crystal & symmetry & case & functional & remark & result \\
\hline
diamond-cubic Ge & Fd-3m, #227 & N(Ge)–O(i) pair, at the measured lattice, charge -1, atom: Ge with 1 O at 1.77 Å, 1 N at 1.90 Å and 2 Ge at 2.44 to 2.53 Å, 1.8 Å from the defect & PBEsol ΔSCF on r2SCAN geometries & such values missed their lab check; one k-point can split like atoms by about 0.3 eV; it made Ge-O's shifts about four times too small & Ge 2p core-level shift relative to the perfect crystal 0.40 eV \\
4H-SiC & - & Mg(Si) defect, ground-state configuration in each charge state & HSE06 & not checked against measurements & relaxation volume at charge -1, Fermi level at the top of the valence band 7.8 Å^3; Ω_rel for q = -1 with EF at the conduction-band minimum 7.4 Å^3; formation energy shift per percent of tensile biaxial (001) strain, q = -1, at EF = EV -161 meV/%; strain derivative of the defect formation energy for uniaxial stress along [100] (tensile strain positive), charge state -1, EF at the VBM, minimum over defect orientations -98 meV/%; maximum strain derivative of the defect formation energy over orientations, uniaxial tension along [100], charge state -1, Fermi level at the VBM -47 meV/% \\
gas-phase protolysis Pt(MeCp)(CH3)3 + HCOOH → Pt(HCOO)(MeCp)(CH3)2 + CH4 & - & - & ωB97X-D3(BJ) & - & distance between the Pt and C atoms of the reacting bond in the first reactant 2.05 angstrom; MBO of the reacting Pt–C bond in reactant 1 0.95; net charge on the Pt atom in reactant 1 by Hirshfeld partitioning 0.49 e; d(H–O) of the reacting bond in the second reactant 0.97 angstrom; Mayer bond order of the second reactant's reacting hydrogen–oxygen bond 0.95 \\
indium gallium oxide (amorphous, 2 In per 1 Ga) & - & O atom (bonded to 1 In and 2 Ga; 3.33 Å from the defect) at interstitial H (charge -1; as a hydroxyl; nearest metals In at 2.4 Å, In at 2.6 Å, In at 2.7 Å, In at 2.8 Å and Ga at 3.1 Å) & r2SCAN & such values missed their lab check; a learned potential made the glass; metals trap two of the electrons, and in HSE06 such forms are almost never as stable as charge +1 & C_Q (e²qQ/h) of ¹⁷O 4.92 MHz; quadrupolar asymmetry 0.19 \\
removal of one hydrogen atom from an isolated PO2H molecule to leave PO2 & - & - & PBE0-D3(BJ)//ωB97X-D3(BJ) & not checked against measurements & bond cleavage energy at 0 K 3.30 eV \\
the gas-phase dissociative ionization e⁻ + GaCl2(NSi2H6) → GaCl2⁺ + NSi2H6 + 2 e⁻ & - & - & B2GP-PLYP-D3(BJ)//ωB97X-D3(BJ) & not checked against measurements & thermochemical reaction threshold ΔE(0 K) 12.18 eV \\
monoclinic HfO2 & - & Pd(Hf) defect, charge -2, atom: Hf with 7 O at 1.95 to 2.28 Å, 4.0 Å from the defect & HSE06 ΔSCF on r2SCAN geometries & such values missed their lab check, which had only other elements; the frozen core may make Hf's shifts 10 to 20% too large & Hf 4f core-level shift relative to the perfect crystal -0.77 eV \\
neutral O atom interacting with a neutral Cu atom in vacuum & - & b = 0 trajectory on the lowest electronic state found, as a function of relative translational energy & scalar-relativistic MP2 & not checked against measurements & closest-approach distance at 1 eV 1.312 angstrom; closest-approach distance at 3 eV 1.254 angstrom; closest-approach distance at 10 eV 1.138 angstrom; closest-approach distance at 30 eV 0.973 angstrom; closest-approach distance at 100 eV 0.751 angstrom; closest-approach distance at 300 eV 0.560 angstrom \\
Hf0.5Zr0.5O2 (Pca2₁) doped with Ti at 6.25% of the cation sublattice & - & film orientation (111), biaxial strain +1%, alloy model: one Hf15Zr15Ti2O64 SQS, domain state: single, tensor axes: 1 = long axis, 3 = P direction from the fluorite reference & r2SCAN & not checked against measurements & second-order elastic constant C44 84 GPa; second-order elastic constant C55 64 GPa; second-order elastic constant C66 111 GPa \\
gaseous ZnCl(OAc) & - & name: (acetato)chlorozinc & r2SCAN-D4//ωB97X-D3(BJ) & not checked against measurements & IP_vert 10.11 eV; adiabatic ionization energy (rearranged cation) 10.12 eV; adiabatic electron affinity (AEA) 0.94 eV; vertical electron detachment energy of the anion 2.23 eV \\
amorphous In-Zn oxide (In:Zn = 1:1) & - & Zn atom (bonded to 4 O; 2.87 Å from the defect) at an O vacancy (charge +2; the missing O was bonded to 2 In and 1 Zn; nearest metals In at 2.1 Å, Zn at 2.2 Å, In at 2.3 Å, Zn at 2.9 Å and In at 2.9 Å) & HSE06 on r2SCAN geometries & such values missed their lab check; a learned potential made the glass & ⁶⁷Zn quadrupole coupling C_Q (eQV_zz/h) 17.9 MHz \\
gaseous Ru(PF3)4⁻ & - & doublet, anion of: tetrakis(trifluorophosphine)ruthenium & ωB97X-D3(BJ) & - & net atomic charge of ruthenium in the Hirshfeld scheme -0.12 e; least positive Hirshfeld charge on one trifluorophosphine ligand -0.24 e; most positive Hirshfeld charge on one trifluorophosphine ligand -0.16 e; Hirshfeld spin on Ru 0.57; lowest Hirshfeld spin population on one trifluorophosphine ligand 0.09; highest Hirshfeld spin population on one trifluorophosphine ligand 0.11 \\
Hf3Cu4Si2 & P-62m, #189 & after r2SCAN structural relaxation & HSE06 + Boltzmann transport with a constant mean free path & the same calculation in r2SCAN missed its lab check; the mean Hall coefficient's sign depends on the scattering that is assumed & initial slope dρ_H/dB of the ordinary Hall resistivity for B ∥ a at 295 K (negative if electron-like) -5.90 ×10⁻¹⁰ m³/C; ordinary weak-field Hall coefficient at 295 K with the field along the c axis (negative for electron-like carriers) 5.33 ×10⁻¹⁰ m³/C; directional mean of the ordinary Hall coefficient for ωcτ ≪ 1 at 295 K (RH < 0 for electrons) -2.15 ×10⁻¹⁰ m³/C \\
a-In-Ga-Zn-O (In:Ga:Zn = 1:2:1) containing an O_i defect & - & at a site where it rests at charge 0 as a peroxide ion, with O bonded to Zn at 2.08 Å, Ga at 2.17 Å, In at 2.22 Å, and O bonded to Ga at 2.12 Å, In at 2.18 Å, Fermi level at the conduction band minimum, against ½O2 & HISS & a learned potential made the glass; not checked against measurements, and a related check on crystals missed; a single hole may be bound too weakly; one site in one model; a lower form of another sort isn't counted & formation energy in charge state -1 0.13 eV \\
a-SiO2 slab with 4.1 surface OH per nm² & - & reaction O-[C4H12NSi]* + HfI4 → O-HfI3* + [C4H12NSi]I at a full inhibitor layer of bis(dimethylamino)dimethylsilane (bound by SiMe2(NMe2)2 + H* → SiC4H12N* + C2H7N; 2.1 per nm²), less one molecule per cell,, 1.45 nm² supercell, gas pressure 10 Pa & transition-state theory on optB88-vdW//r2SCAN+rVV10 & not checked against measurements; one patch of a glass that a learned potential made; the reference layer relaxed to a lower form; the slab has a lower form; with estimated vibrations & log10 of the forward rate constant from the adsorbed state (s⁻¹) at 250 °C -2.1 \\
low-density a-InGaZnO4 (ρ = 4.75 g/cm³) & - & In atom (bonded to 5 O; 2.83 Å from the defect) at interstitial H (charge +1; as a hydroxyl; nearest metals Ga at 2.5 Å, In at 2.8 Å, In at 2.9 Å, In at 3.0 Å and In at 3.0 Å) & LAK on r2SCAN geometries & such values missed their lab check, which had only other elements; a learned potential made the glass; includes a lasting rearrangement of the glass & C_Q(¹¹⁵In) 434 MHz \\